Calculated properties

Task: estimate the DFT-LDA result for Al1 Ga1 O3 (R3c, No. 161) (under biaxial strain of +3.6% in the (0001) plane).
Answer: mean atomic volume 9.3 Å³/atom

Task: estimate the DFT (PBE) result for TaZrN2 (P3m1) (at 3 GPa).
Answer: ΔV/V0 -1.544 %

Task: estimate the r2SCAN meta-GGA result for N5 Nb3 Zr2 (R-3m, No. 166) (pressure: 20 GPa).
Answer: mean atomic volume 10.6 Å³/atom

Task: estimate the PET-OMAD-S+D3(BJ) (machine-learned potential) result for Mo1 S4 W1 (P-6m2, No. 187) (pressure: 1 GPa).
Answer: mean atomic volume 16.2 Å³/atom